As2 Co1 La1 [P4/nmm] by DFT-PBEsol => energy of formation -0.90 eV per atom
Co4 Ni3 [Immm] by PET-OMat-S (machine-learned potential) => energy of formation 0.00 eV per atom
La5 S2 Se2 Tl1 [Cm] by BLYP (remark: doubtful: it includes the strain energy of another functional's geometry) => energy of formation -1.73 eV per atom
K1 Li1 Nb2 O6 [R3] by DFT-PBEsol => energy of formation -2.61 eV per atom